Simulation summary

r2SCAN predicts that defect chalcopyrite CdAl2S4 in I-4 has an enthalpy of formation of -1.2 eV per atom. r2SCAN predicts that tetragonal LaMnSi in P4/nmm has an enthalpy of formation of -0.6 eV per atom. r²SCANh predicts that monoclinic CaUZr22O24N16 in Pm has an enthalpy of formation of -2.9 eV per atom. r2SCAN gives ThScSi3Cl in Cmcm an enthalpy of formation of -0.9 eV per atom. r2SCAN predicts that orthorhombic TlRhO3 in Pnma has an enthalpy of formation of -0.8 eV per atom. r2SCAN predicts that monoclinic Ca7Ag24BeF48 in Cm has an enthalpy of formation of -2.0 eV per atom. r2SCAN predicts that rhombohedral NaTaN2 in R3 has an enthalpy of formation of -1.0 eV per atom. PBEsol gives Zr2Ni2Cu5 in C2/m an enthalpy of formation of -0.3 eV per atom.